First-principles data

Crystal	System	Method	Remark	Result
a-InGaZnO4 at a low density of 4.75 g/cm³	O atom (of a hydroxyl; neighbours Ga at 1.88 Å (which has 4 O), In at 2.14 Å (5 O); H at 1.002 Å; 1.0 Å from the defect) at interstitial H (charge -1; as a hydroxyl; nearest metals Ga at 2.4 Å, Zn at 2.7 Å, In at 2.7 Å, In at 2.9 Å and Ga at 2.9 Å)	r2SCAN meta-GGA	not checked against measurements; a learned potential made the glass; it may ionize in a larger cell; metals trap two of the electrons, and in HSE06 such forms are almost never as stable as charge +1; without the cell's charged background, about 0.2 eV higher per unit of positive charge; with the core hole its sign may differ	initial-state O 1s core-level shift (CLS) from the mean O binding energy in the defect-free film 0.07 eV; change in the atom's initial-state O 1s binding energy on introducing the defect 0.37 eV
amorphous In-Zn oxide (In:Zn = 1:1)	O atom (bonded to 2 In and 1 Zn; to 1 In and 2 Zn without the defect; 2.36 Å from the defect) at interstitial H (charge -1; as H on metal; nearest metals Zn at 1.6 Å, In at 2.1 Å, In at 2.3 Å, Zn at 2.6 Å and Zn at 3.1 Å)	r2SCAN meta-GGA	not checked against measurements; a learned potential made the glass; usually not the lowest form at this charge; includes a lasting rearrangement of the glass; without the cell's charged background, about 0.2 eV higher per unit of positive charge; with the core hole its sign may differ	initial-state O 1s core-level shift (CLS) from the mean O binding energy in the defect-free film -0.03 eV; change in the atom's initial-state O 1s binding energy on introducing the defect 0.15 eV
amorphous oxide of Ga and Zn in the atomic ratio 1:1	O atom (bonded to 1 Ga and 3 Zn; 3.09 Å from the defect) at an O vacancy (charge 0; the missing O was bonded to 1 Ga and 3 Zn; nearest metals Zn at 1.5 Å, Ga at 1.7 Å, Zn at 1.8 Å, Zn at 2.5 Å and Ga at 3.3 Å)	r2SCAN meta-GGA	not checked against measurements; a learned potential made the glass; with the core hole its sign may differ	initial-state O 1s core-level shift (CLS) from the mean O binding energy in the defect-free film 0.09 eV; change in the atom's initial-state O 1s binding energy on introducing the defect 0.01 eV
a-In–Ga–Zn–O with cation ratio In:Ga:Zn = 2:1:1	O atom (of a hydroxyl; neighbours Zn at 1.98 Å (which has 5 O), In at 2.06 Å (5 O); H at 0.985 Å; 0.98 Å from the defect) at interstitial H (charge +1; as a hydroxyl; nearest metals Zn at 2.5 Å, In at 2.5 Å, In at 2.6 Å, Ga at 2.7 Å and In at 3.1 Å)	r2SCAN meta-GGA	not checked against measurements; a learned potential made the glass; without the cell's charged background, about 0.2 eV higher per unit of positive charge; with the core hole its sign may differ	initial-state O 1s core-level shift (CLS) from the mean O binding energy in the defect-free film 0.24 eV; change in the atom's initial-state O 1s binding energy on introducing the defect 0.50 eV
a-In–Ga–Zn–O with cation ratio In:Ga:Zn = 3:1:1	O atom (bonded to 1 In, 1 Ga and 2 Zn; 3.44 Å from the defect) at an O vacancy (charge 0; the missing O was bonded to 2 In and 1 Zn; nearest metals In at 1.3 Å, In at 2.2 Å, Zn at 2.8 Å, Ga at 3.2 Å and In at 3.5 Å)	r2SCAN meta-GGA	not checked against measurements; a learned potential made the glass; includes a lasting rearrangement of the glass; with the core hole its sign may differ	initial-state O 1s core-level shift (CLS) from the mean O binding energy in the defect-free film 0.73 eV; change in the atom's initial-state O 1s binding energy on introducing the defect 0.26 eV
amorphous In-Ga oxide (In:Ga = 1:5)	O atom (bonded to 1 In and 2 Ga; 3.73 Å from the defect) at interstitial H (charge -1; as H on metal; nearest metals Ga at 1.5 Å, Ga at 2.8 Å, Ga at 3.1 Å, Ga at 3.3 Å and In at 3.4 Å)	r2SCAN meta-GGA	not checked against measurements; a learned potential made the glass; usually not the lowest form at this charge; without the cell's charged background, about 0.2 eV higher per unit of positive charge; with the core hole its sign may differ	initial-state O 1s core-level shift (CLS) from the mean O binding energy in the defect-free film 0.23 eV; change in the atom's initial-state O 1s binding energy on introducing the defect 0.04 eV
amorphous oxide of In and Ga in the atomic ratio 3:1	O atom (bonded to 3 In; 2.90 Å from the defect) at an O vacancy holding two H (charge +2; as one H on metal and a hydroxyl; the missing O was bonded to 1 In and 2 Ga; nearest metals In at 1.8 Å, Ga at 1.8 Å, Ga at 2.7 Å, Ga at 2.9 Å and Ga at 3.5 Å)	r2SCAN meta-GGA	not checked against measurements; a learned potential made the glass; without the cell's charged background, about 0.2 eV higher per unit of positive charge; with the core hole its sign may differ	initial-state O 1s core-level shift (CLS) from the mean O binding energy in the defect-free film -0.72 eV; change in the atom's initial-state O 1s binding energy on introducing the defect -0.32 eV
amorphous In-Zn oxide (In:Zn = 2:1)	O atom (bonded to 4 In; 3.62 Å from the defect) at interstitial H (charge -1; as a hydroxyl; nearest metals Zn at 2.6 Å, In at 2.7 Å, In at 2.8 Å, Zn at 2.9 Å and In at 3.1 Å)	r2SCAN meta-GGA	not checked against measurements; a learned potential made the glass; it may ionize in a larger cell; metals trap two of the electrons, and in HSE06 such forms are almost never as stable as charge +1; without the cell's charged background, about 0.2 eV higher per unit of positive charge; with the core hole its sign may differ	initial-state O 1s core-level shift (CLS) from the mean O binding energy in the defect-free film -0.17 eV; change in the atom's initial-state O 1s binding energy on introducing the defect 0.02 eV
a-In–Ga–Zn–O with cation ratio In:Ga:Zn = 2:2:1	O atom (bonded to 4 In; 3.00 Å from the defect) at interstitial H (charge -1; as H on metal; nearest metals Ga at 1.6 Å, In at 2.7 Å, Zn at 2.8 Å, In at 3.1 Å and Ga at 3.5 Å)	r2SCAN meta-GGA	not checked against measurements; a learned potential made the glass; usually not the lowest form at this charge; includes a lasting rearrangement of the glass; without the cell's charged background, about 0.2 eV higher per unit of positive charge; with the core hole its sign may differ	initial-state O 1s core-level shift (CLS) from the mean O binding energy in the defect-free film 0.64 eV; change in the atom's initial-state O 1s binding energy on introducing the defect -0.02 eV
amorphous In-Ga-Zn oxide (In:Ga:Zn = 3:1:2)	O atom (bonded to 2 In and 1 Ga; 3.72 Å from the defect) at interstitial H (charge -1; as H on metal; nearest metals Zn at 1.7 Å, In at 2.0 Å, Ga at 2.9 Å, Zn at 2.9 Å and Zn at 3.2 Å)	r2SCAN meta-GGA	not checked against measurements; a learned potential made the glass; usually not the lowest form at this charge; without the cell's charged background, about 0.2 eV higher per unit of positive charge; with the core hole its sign may differ	initial-state O 1s core-level shift (CLS) from the mean O binding energy in the defect-free film 0.26 eV; change in the atom's initial-state O 1s binding energy on introducing the defect -0.17 eV
a-In–Ga–Zn–O with cation ratio In:Ga:Zn = 1:1:2	O atom (bonded to 1 Ga and 3 Zn; 3.98 Å from the defect) at an O vacancy holding one H (charge -1; as H on metal; the missing O was bonded to 1 Ga and 2 Zn; nearest metals Ga at 1.8 Å, Zn at 2.0 Å, Zn at 2.6 Å, Zn at 3.2 Å and Zn at 3.7 Å)	r2SCAN meta-GGA	not checked against measurements; a learned potential made the glass; it may ionize in a larger cell; metals trap two of the electrons, and in HSE06 such forms are almost never as stable as charge +1; includes a lasting rearrangement of the glass; without the cell's charged background, about 0.2 eV higher per unit of positive charge; with the core hole its sign may differ	initial-state O 1s core-level shift (CLS) from the mean O binding energy in the defect-free film 0.46 eV; change in the atom's initial-state O 1s binding energy on introducing the defect 0.04 eV
amorphous In2O3	O atom (bonded to 3 In; 3.08 Å from the defect) at an O vacancy (charge +2; the missing O was bonded to 4 In; nearest metals In at 2.2 Å, In at 2.4 Å, In at 2.4 Å, In at 2.7 Å and In at 4.0 Å)	r2SCAN meta-GGA	not checked against measurements; a learned potential made the glass; without the cell's charged background, about 0.2 eV higher per unit of positive charge; with the core hole its sign may differ	initial-state O 1s core-level shift (CLS) from the mean O binding energy in the defect-free film -0.31 eV; change in the atom's initial-state O 1s binding energy on introducing the defect 0.26 eV
a-In–Ga–Zn–O with cation ratio In:Ga:Zn = 2:1:2	O atom (bonded to 2 In, 1 Ga and 1 Zn; 2.53 Å from the defect) at an O vacancy (charge 0; the missing O was bonded to 2 In, 1 Ga and 1 Zn; nearest metals Zn at 1.5 Å, In at 1.9 Å, Ga at 2.5 Å, In at 2.6 Å and Zn at 3.1 Å)	r2SCAN meta-GGA	not checked against measurements; a learned potential made the glass; with the core hole its sign may differ	initial-state O 1s core-level shift (CLS) from the mean O binding energy in the defect-free film -0.03 eV; change in the atom's initial-state O 1s binding energy on introducing the defect 0.29 eV
amorphous Ga2O3 (a-Ga2O3)	O atom (bonded to 3 Ga; 3.01 Å from the defect) at an O vacancy holding two H (charge 0; as two H on metals; the missing O was bonded to 3 Ga; nearest metals Ga at 1.6 Å, Ga at 1.8 Å, Ga at 2.7 Å, Ga at 2.8 Å and Ga at 3.4 Å)	r2SCAN meta-GGA	not checked against measurements; a learned potential made the glass; with the core hole its sign may differ	initial-state O 1s core-level shift (CLS) from the mean O binding energy in the defect-free film -0.62 eV; change in the atom's initial-state O 1s binding energy on introducing the defect 0.02 eV
amorphous Al2O3/amorphous InGaZnO4 heterostructure	model's only O atom bonded to two Al and two Zn in the amorphous Al2O3 in a stack	PBEsol on HSE06 geometries	atoms' shifts narrowly missed their lab check; one small model of the interface; the band offset between the layers probably has the wrong sign	initial-state O 1s core-level shift relative to the mean line inside amorphous InGaZnO4 0.08 eV
a-In–Ga–Zn–O with cation ratio In:Ga:Zn = 1:3:6	O atom (bonded to 2 Ga and 2 Zn; 3.70 Å from the defect) at interstitial H (charge -1; as a hydroxyl; nearest metals Zn at 2.4 Å, Ga at 2.4 Å, Zn at 2.6 Å, Ga at 2.9 Å and Zn at 3.2 Å)	r2SCAN meta-GGA	not checked against measurements; a learned potential made the glass; it may ionize in a larger cell; metals trap two of the electrons, and in HSE06 such forms are almost never as stable as charge +1; without the cell's charged background, about 0.2 eV higher per unit of positive charge; with the core hole its sign may differ	initial-state O 1s core-level shift (CLS) from the mean O binding energy in the defect-free film 0.10 eV; change in the atom's initial-state O 1s binding energy on introducing the defect -0.42 eV
amorphous In-Ga-Zn oxide (In:Ga:Zn = 1:2:1)	O atom (bonded to 2 In and 1 Ga; 3.34 Å from the defect) at interstitial H (charge -1; as a hydroxyl; nearest metals Ga at 2.4 Å, In at 2.5 Å, Ga at 3.0 Å, In at 3.3 Å and Ga at 3.3 Å)	r2SCAN meta-GGA	not checked against measurements; a learned potential made the glass; metals trap two of the electrons, and in HSE06 such forms are almost never as stable as charge +1; includes a lasting rearrangement of the glass; without the cell's charged background, about 0.2 eV higher per unit of positive charge; with the core hole its sign may differ	initial-state O 1s core-level shift (CLS) from the mean O binding energy in the defect-free film 0.05 eV; change in the atom's initial-state O 1s binding energy on introducing the defect -0.12 eV
a-In–Ga–Zn–O with cation ratio In:Ga:Zn = 4:1:1	O atom (bonded to 1 In, 1 Ga and 1 Zn; 3.52 Å from the defect) at interstitial H (charge -1; as a hydroxyl; nearest metals Ga at 2.5 Å, Zn at 2.7 Å, In at 2.7 Å, Zn at 3.1 Å and In at 3.2 Å)	r2SCAN meta-GGA	not checked against measurements; a learned potential made the glass; it may ionize in a larger cell; metals trap two of the electrons, and in HSE06 such forms are almost never as stable as charge +1; without the cell's charged background, about 0.2 eV higher per unit of positive charge; with the core hole its sign may differ	initial-state O 1s core-level shift (CLS) from the mean O binding energy in the defect-free film -0.15 eV; change in the atom's initial-state O 1s binding energy on introducing the defect -0.08 eV
a-In–Ga–Zn–O with cation ratio In:Ga:Zn = 5:1:6	O atom (bonded to 2 Ga and 1 Zn; 2.92 Å from the defect) at an O vacancy (charge +2; the missing O was bonded to 2 In and 2 Zn; nearest metals Zn at 1.9 Å, In at 2.2 Å, In at 2.3 Å, Zn at 2.6 Å and Ga at 3.2 Å)	r2SCAN meta-GGA	not checked against measurements; a learned potential made the glass; without the cell's charged background, about 0.2 eV higher per unit of positive charge; with the core hole its sign may differ	initial-state O 1s core-level shift (CLS) from the mean O binding energy in the defect-free film 0.23 eV; change in the atom's initial-state O 1s binding energy on introducing the defect 0.23 eV
a-In–Ga–Zn–O with cation ratio In:Ga:Zn = 1:1:4	O atom (neighbours Zn at 1.99 Å (which has 4 O), Zn at 2.00 Å (4 O), Zn at 2.02 Å (3 O), Zn at 2.03 Å (3 O); 1.81 Å from the defect) at an O vacancy holding two H (charge 0; as two H on metals; the missing O was bonded to 4 Zn; nearest metals Zn at 1.9 Å, Zn at 2.0 Å, Zn at 2.1 Å, Zn at 2.1 Å and Zn at 3.7 Å)	r2SCAN meta-GGA	not checked against measurements; a learned potential made the glass; includes a lasting rearrangement of the glass; with the core hole its sign may differ	initial-state O 1s core-level shift (CLS) from the mean O binding energy in the defect-free film 0.17 eV; change in the atom's initial-state O 1s binding energy on introducing the defect 0.51 eV
amorphous oxide of In and Zn in the atomic ratio 1:5	O atom (bonded to 4 Zn; 2.90 Å from the defect) at an O vacancy (charge 0; the missing O was bonded to 1 In and 3 Zn; nearest metals Zn at 1.6 Å, Zn at 1.7 Å, In at 2.2 Å, Zn at 2.6 Å and Zn at 3.1 Å)	r2SCAN meta-GGA	not checked against measurements; a learned potential made the glass; with the core hole its sign may differ	initial-state O 1s core-level shift (CLS) from the mean O binding energy in the defect-free film -0.24 eV; change in the atom's initial-state O 1s binding energy on introducing the defect 0.02 eV
a-In–Ga–Zn–O with cation ratio In:Ga:Zn = 10:1:1	O atom (bonded to 3 In; 3.69 Å from the defect) at an O vacancy (charge 0; the missing O was bonded to 3 In; nearest metals In at 1.4 Å, In at 2.1 Å, In at 2.2 Å, In at 3.2 Å and In at 3.6 Å)	r2SCAN meta-GGA	not checked against measurements; a learned potential made the glass; with the core hole its sign may differ	initial-state O 1s core-level shift (CLS) from the mean O binding energy in the defect-free film 0.05 eV; change in the atom's initial-state O 1s binding energy on introducing the defect 0.04 eV
amorphous oxide of Ga and Zn in the atomic ratio 5:1	O atom (bonded to 3 Ga; 3.05 Å from the defect) (the higher in shift of 2 such) at an O vacancy holding one H (charge +1; as H on metal; the missing O was bonded to 2 Ga and 2 Zn; nearest metals Ga at 1.9 Å, Zn at 2.0 Å, Zn at 2.3 Å, Ga at 2.4 Å and Ga at 3.2 Å)	r2SCAN meta-GGA	not checked against measurements; a learned potential made the glass; without the cell's charged background, about 0.2 eV higher per unit of positive charge; with the core hole its sign may differ	initial-state O 1s core-level shift (CLS) from the mean O binding energy in the defect-free film 0.79 eV; change in the atom's initial-state O 1s binding energy on introducing the defect 0.31 eV
a-In–Ga–Zn–O with cation ratio In:Ga:Zn = 2:3:1	O atom (bonded to 1 In and 2 Ga; 1.64 Å from the defect) at interstitial H (charge -1; as a hydroxyl; nearest metals Ga at 2.5 Å, In at 2.5 Å, Ga at 2.6 Å, Ga at 3.0 Å and Ga at 3.0 Å)	r2SCAN meta-GGA	not checked against measurements; a learned potential made the glass; it may ionize in a larger cell; metals trap two of the electrons, and in HSE06 such forms are almost never as stable as charge +1; without the cell's charged background, about 0.2 eV higher per unit of positive charge; with the core hole its sign may differ	initial-state O 1s core-level shift (CLS) from the mean O binding energy in the defect-free film -0.10 eV; change in the atom's initial-state O 1s binding energy on introducing the defect -0.17 eV